KLiTe (space group P4/nmm) was studied in HSE06, where its heat of formation equals -1.21 eV per atom. When GeSe2 (amorphous) is measured, the optical gap is 2.2 eV (optical absorption). Within HSE06+D3, GeSe2 (space group Ibam, orthorhombic) is found to have a calculated energy band gap of 1.59 eV.